{"compound": "Ta₃Ru₄Cu(321) slab", "space_group": "#229", "method": "DFT-r2SCAN", "surface energy [J m-2]": 2.9}
{"compound": "ScTi₃N₄", "space_group": "#65", "method": "r2SCAN+DMFT at 600 K with no U on the anions", "ratio of DMFT to DFT optical spectral weight up to 0.5 eV [%]": 93, "daylight transmittance of a 10 nm film of the metal from dynamical mean-field theory [%]": 76, "flat-surface solar absorptivity calculated by DMFT [%]": 34.3, "absorption coefficient at a wavelength of 5000 nm from dynamical mean-field theory [per μm]": 62.1, "5000 nm optical reflectivity within DMFT [%]": 96, "paramagnetic gap from the DMFT optics calculation [eV]": 0.0}
{"compound": "La₂CuAu₂", "space_group": "#71", "method": "DFT-r2SCAN", "crystal density [g/cc]": 9.99, "energy relative to competing phases [meV atom⁻¹]": 113, "cohesive energy (E_coh) [eV atom⁻¹]": 4.33, "density of states at the Fermi level [per eV per atom]": 0.75}
{"compound": "SrMn₂P₂", "space_group": "#164", "method": "DFT-r2SCAN", "magnetic moment [Bohr magnetons per atom]": 0.0}
{"compound": "TaVC", "space_group": "#156", "method": "the Boltzmann equation for a metal (r2SCAN, scaled by Ziman's formula, with PBEsol's spin-orbit correction)", "phonon-limited resistivity at 77 K from the Ziman formula (r2SCAN, including any spin-orbit correction) [μΩ-cm]": 2.80}
{"compound": "Pd2SbPo", "space_group": "P-6m2", "method": "r2SCAN+rVV10", "crystal density [g/cc]": 10.32, "cohesive energy (E_coh) [eV atom⁻¹]": 3.88, "density of states at the Fermi level [per eV per atom]": 0.46}
{"compound": "BaIn₂", "space_group": "#74", "system": "spin-orbit: if heavy", "method": "linear response in r2SCAN", "EPC constant λ": 0.18}
{"compound": "CrTiTe₄", "space_group": "#12", "method": "DFT-r2SCAN", "remark": "the magnetic order is undecided", "maximum local magnetic moment [μB]": 2.99, "magnetization [T]": 0.18, "absolute spin polarisation at the Fermi level [%]": 34, "energy change from FM to the most stable non-FM ordering [meV per magnetic atom]": 1}